Computed values

N occupying the oxygen site in amorphous 2:3:1 In-Ga-Zn oxide, E_F at the CBM, chemical potentials referenced to ½N₂ and ½O₂ / HISS (remark: a learned potential made the glass; not checked against measurements, and a related check on crystals missed; a single hole may be bound too weakly) / SD of E_form over sites (charge state 0) 0.21 eV